First-principles data

| Formula | Space group | Case | Method | Result |
|---|---|---|---|---|
| cesium nickel cobalt oxide CsNi2CoO6 | P-31m, no. 162 | temperature: 300 | r2SCAN+U | lattice thermal conductivity in its best direction at 300 K by the Boltzmann equation in r2SCAN+U 68.22 W/(m K); lattice thermal conductivity in r2SCAN+U at 300 K in the worst direction 1.60 W/(m K); ratio of the lattice thermal conductivity in r2SCAN+U at 300 K in the best direction to that in the worst 42.6; mean lattice thermal conductivity with one isotope of each element at 300 K by the Boltzmann equation in r2SCAN+U 51.53 W/(m K); mean width of the phonons, as a share of their frequency, in r2SCAN+U at 300 K 0.7 %; share of the heat-carrying phonons' scattering that is by four-phonon collisions at 300 K by the Boltzmann equation in r2SCAN+U 7 % |
| double perovskite Ba2MgWO6 | Fm-3m | temperature: 300 | r2SCAN+U | lattice thermal conductivity in its best direction at 300 K by the Boltzmann equation in r2SCAN+U 7.50 W/(m K); lattice thermal conductivity in its worst direction at 300 K by the Boltzmann equation in r2SCAN+U 7.50 W/(m K); ratio of the best direction's lattice thermal conductivity to the worst's at 300 K by the Boltzmann equation in r2SCAN+U 1.00; mean lattice thermal conductivity with one isotope of each element at 300 K by the Boltzmann equation in r2SCAN+U 7.57 W/(m K); mean width of the phonons, as a share of their frequency, at 300 K by the Boltzmann equation in r2SCAN+U 1.6 %; share of the lattice thermal conductivity that is tunnelling between modes at 300 K by the Boltzmann equation in r2SCAN+U 4 % |